DFT results

Formula, Symmetry, System, Theory, Remark, Surface energy [J m⁻²]
rock-salt lead(II) telluride (1 1 0), -, d_slab = 11.4 Å, DFT (r2SCAN), doubtful: it includes the strain energy of another functional's geometry, 0.41
KGaF4, I-4m2, "(100) surface, 7.4 Å film", DFT (LDA), doubtful: it includes the strain energy of another functional's geometry, 0.12